Calculated properties

CuSn2Sb3 (Cc), compare: mixture | PBEsol against the same mixture relaxed again | PBEsol decomposition energy ΔE_decomp (compound minus competing-phase mixture) 82 meV atom⁻¹
Y3InO6 (R-3) | r2SCAN+rVV10 | heat of formation -3.4 eV/atom